DFT results

Compound & Case & Theory & Remark & Enthalpy at 298 K relative to the separated reactants [kJ/mol] \\
\hline
product complex of the gas-phase protolysis Ir(hfac)(CO)2 + CH3OH → Ir(CH3O)(CO)2 + Hhfac & singlet; Hhfac: hexafluoroacetylacetone (enol), hfac: hexafluoroacetylacetonate & ωB97M-V//ωB97X-D3(BJ) & not checked against measurements & 75.1 \\